Computed values

Compound; Space group; Case; Theory; Remark; Result
gas-phase dissociative ionization e⁻ + SeMeCl → SeMe + Cl⁺ + 2 e⁻; -; -; CCSD(T)//ωB97X-D3(BJ); not checked against measurements; thermodynamic energy threshold E_thr at 0 K 15.49 eV
CF2Br⁺ + Br + 2e⁻ channel in electron ionization of gaseous CF2Br2; -; -; CCSD(T)//ωB97X-D3(BJ); -; thermodynamic energy threshold E_thr at 0 K 11.08 eV
Al2Ti; Cmmm; Al on Ti's site, with the a axis shorter than b; r2SCAN + defect scattering theory; not checked against measurements; "average residual resistivity per at.% over crystal directions, dilute limit 38.4 μΩ cm per at.%; Δρ0,a/c in the dilute limit 27.5 μΩ cm per at.%; Δρ0,b/c in the dilute limit 40.9 μΩ cm per at.%; residual resistivity increase per at.% of defects along [001], dilute limit 46.7 μΩ cm per at.%"
OZn; -; Si incorporated on the Zn sublattice, charge state +2, free-carrier scattering neglected, defect concentration 1 × 10²⁰ cm⁻³; HSE06 (partly with r2SCAN force constants) + T-matrix and Boltzmann transport; "the same calculation in r2SCAN missed its lab check on dopants that give free carriers; the defect's scattering is probably a little low"; "mean phonon relaxation rate due to defect scattering at 1.5 THz 1.4 ns⁻¹; mean phonon relaxation rate due to defect scattering at 2 THz 5.0 ns⁻¹; mean phonon relaxation rate due to defect scattering at 3 THz 73 ns⁻¹; mean phonon relaxation rate due to defect scattering at 4 THz 93 ns⁻¹"
hydrogen interstitial (H_i) in amorphous Ga-Zn oxide with Ga:Zn = 2:1; -; N = 168 atoms, sample 6; r2SCAN + transition-state theory; "a learned potential made the glass; the activation energy is too high, to judge by measurements"; "log₁₀(D / cm² s⁻¹) at 100 °C for EF = E_CBM, including trapping at q = -1 -18.4; log₁₀(D / cm² s⁻¹) at 200 °C for EF = E_CBM, including trapping at q = -1 -14.8; log₁₀(D / cm² s⁻¹) at 300 °C for EF = E_CBM, including trapping at q = -1 -12.4; log₁₀(D / cm² s⁻¹) at 400 °C for EF = E_CBM, including trapping at q = -1 -10.7"
graphite(0001); -; one impact of a neutral 14 eV Ar atom, incident at 60° from the normal, on a line that passes 1.74 Å from C at the top and 1.03 Å from C at the top, slab at 0 K, at the moment of the greatest force on the projectile; r2SCAN molecular dynamics; one trajectory, not a mean; "force felt by the impacting particle 7.1 eV/Å; distance from the impinging particle to its closest carbon neighbor 2.24 angstrom; projectile depth below the topmost host atom (negative if above) -1.97 angstrom; projectile kinetic energy Ek 10.59 eV"
the fcc Ir(111) / 1 atomic plane of bcc W(110) / fcc Ir(111) junction; -; listed from the bottom up, matched at 15:14:15 surface cells, strained by up to 1.8%, each crystal's close-packed rows turned from the last one's by 11° then 11°, the two leads twinned; r²SCAN; "an idealized interface; a layer is distorted or partly rebuilt"; "interfacial separation between W and the underlying Ir 2.18 angstrom; shortest Ir–W bond length between the bottom Ir and the W film 2.67 angstrom"
Ti(N(CH3)2)2Cl2 adsorbed on N/Ti-terminated TiN(100); -; -; RPBE//rev-vdW-DF2; the same calculation in rev-vdW-DF2 missed its lab check; "adsorption energy (negative values indicate binding) -0.64 eV; E_form (ref. Ti(s), CH4(g), NH3(g), HCl(g), H2(g)) 0.40 eV"
gallium zinc oxide (amorphous, 1 Ga per 2 Zn); -; Ga atom (bonded to 4 O at 1.83 to 1.85 Å), undefected host, quenched structure no. 1; r²SCAN; "such values missed their lab check; a learned potential made the glass"; "⁷¹Ga quadrupolar coupling constant C_Q -8.0 MHz; η (EFG) 0.67"
Si; -; Te–vacancy pair, charge +1, spin 1/2, about Cs symmetry, nucleus: Si with 3 Si at 2.35 to 2.48 Å, 3.7 Å from the atom with the most spin, mean of 2 alike; r2SCAN on HSE06 geometries; the isotropic part lacks core polarization; "²⁹Si isotropic hf coupling (Axx + Ayy + Azz)/3 -33.5 MHz; axial component b of the ²⁹Si hyperfine tensor (A∥ = a + 2b) -1.97 MHz"
indium zinc oxide (amorphous, 1 In per 1 Zn); -; "Zn atom (bonded to 5 O; 3.74 Å from the defect) at an O vacancy (charge 0; the missing O was bonded to 3 In and 1 Zn; nearest metals Zn at 1.8 Å, In at 2.0 Å, In at 2.5 Å, In at 2.7 Å and Zn at 2.8 Å)"; r²SCAN; "not checked against measurements; a learned potential made the glass; with the core hole its sign may differ"; "initial-state Zn 1s core-level binding energy shift relative to the Zn average in the defect-free film 0.20 eV; initial-state Zn 1s core-level binding energy shift relative to the same atom in the defect-free structure 0.17 eV"
dissociation of adsorbed SiCl3CH3 into adsorbed SiCl2CH3 and an adsorbed Cl atom on Si-terminated IrSi(011) (axes b < a < c); -; -; optB88-vdW//rev-vdW-DF2; "the same calculation in rev-vdW-DF2 missed its lab check; further bonds break past the saddle"; "energy barrier for the surface reaction from the adsorbed initial state 0.94 eV; energy of the activated complex relative to the reactant in the gas phase 0.36 eV"
low-density amorphous structure of InGaZnO4 at 5.24 grams per cubic centimetre; -; O atom (bonded to 2 Ga and 1 Zn at 1.87 to 1.99 Å), undefected host, quenched structure no. 2; r²SCAN; "such values missed their lab check; a learned potential made the glass; the sign means little, as η is near 1"; "¹⁷O quadrupole coupling constant (C_Q) 4.02 MHz; η (EFG) 0.98"
gas-phase DEA reaction CF3CH2CF3 + e⁻ → CF3CH2CF2⁻ + F; -; parent molecule: 1,1,1,3,3,3-hexafluoropropane; r2SCAN-D4//ωB97X-D3(BJ); not checked against measurements; thermodynamic energy threshold E_thr at 0 K 4.10 eV
pristine Cu(111); -; "tetrakis(dimethylamido)hafnium adsorbed on a full inhibitor layer of butylphosphonic acid (bound by BuPO3H2 → PC4H10O3* + ½ H2; 5.4 per nm²), slab cell with a surface area of 1.48 nm²"; rev-vdW-DF2//r2SCAN+rVV10; not checked against measurements; ΔE_ads for the molecularly adsorbed state (negative = stable) -0.48 eV
short-circuited RuAl(110)/Hf0.5Zr0.5O2(001)/RuAl(110) capacitor with a ferroelectric Pca2_1 film; -; 8 cation planes thick, ordered alloy, CsCl-type RuAl strained to fit the film, abrupt single-domain model, polarization counted from cubic fluorite, polarized from bottom to top, with one O vacancy in the outermost layer at the top interface, one per 79 Å², neutral cell, planes counted from the interface that the polarization points away from; r2SCAN+rVV10; not checked against measurements; "polar cation–anion offset (out of plane, cation plane no. 2) 0.28 angstrom; polar cation–anion offset (out of plane, cation plane no. 3) 0.29 angstrom; polar cation–anion offset (out of plane, cation plane no. 4) 0.29 angstrom; polar cation–anion offset (out of plane, cation plane no. 5) 0.30 angstrom; polar cation–anion offset (out of plane, cation plane no. 6) 0.30 angstrom; polar cation–anion offset (out of plane, cation plane no. 7) 0.31 angstrom"
Hf0.5Zr0.5O2 (Pca2₁) doped with Ti at 6.25% of the cation sublattice; -; (001) film, 0% biaxial strain, Hf15Zr15Ti2O64 SQS cell, single domain, axis 1 = long axis, axis 3 ∥ P (fluorite reference); LDA; not checked against measurements; d33,eff of a clamped film along the film normal -4.44 pm/V
amorphous SiO2 surface with an OH density of 4.1 nm⁻²; -; "Mo(CO)6 adsorbed on a full inhibitor layer of 2,2,6,6-tetramethyl-3,5-heptanedione (enol) (bound by Hthd + OH* → C11H19O2* + H2O; 1.4 per nm²), slab cell with a surface area of 1.45 nm²"; r2SCAN+rVV10; "one patch of a glass that a learned potential made; the reference layer relaxed to a lower form; the slab has a lower form"; "closest approach of the molecule's O to any surface Si atom 3.32 angstrom; height of the precursor's Mo relative to the undisturbed layer's topmost non-H atom -0.3 angstrom; net Bader charge of the adsorbed molecule -0.04 e"
one adsorbed F atom on the bare (10-10) surface of AlN; -; -; r2SCAN+rVV10; this method missed its lab check on barriers; "surface migration energy by the hopping mechanism, easiest direction 0.615 eV; adatom migration barrier for hopping in the second most favourable direction 3.163 eV"
Ru; No. 194; impurity-diffusion jump of one aluminum atom into a neighboring ruthenium vacancy, jump vector (1, 1, 0) in fractional coordinates, jump length 2.7 Å; PBEsol + a wind-force scattering model; "the same calculation in r2SCAN missed its lab check; its sign is often wrong in transition metals"; electromigration wind-force coefficient K, Z*_wind × ρ, with j parallel to the jump vector (negative = force in the direction of electron flow) 65 μΩ cm
monolayer BN on a polar monolayer of α-In2Se3-type In2Te3; -; √3×√3 on 1×1 cells, rotated by 30°, the polar layer strained to fit, the polar layer's dipole away from BN, which lies on its sixfold side; rev-vdW-DF2; not checked against measurements; "valence band maximum with respect to the top-surface vacuum level -5.404 eV; CB edge position vs. top vacuum level -4.791 eV"
reaction Al(OSiH3)(g) + e⁻ → Al(g) + SiH3O⁺(g, rearranged) + 2e⁻; -; -; B2GP-PLYP-D3(BJ)//ωB97X-D3(BJ); not checked against measurements; thermodynamic energy threshold E_thr at 0 K 12.10 eV
gaseous WO(NMe2); -; name: (dimethylamido)oxotungsten; CCSD(T)//ωB97X-D3(BJ); not checked against measurements; vertical electron affinity 1.10 eV
C-type O3Y2; -; interstitial Al; HSE; -; "d_min(Al–O), q = +3 1.75 angstrom; d_min(Al–O), q = +2 1.74 angstrom; d_min(Al–O), q = +1 1.84 angstrom; d_min(Al–O), q = 0 1.86 angstrom; d_min(Al–O), q = -1 1.81 angstrom"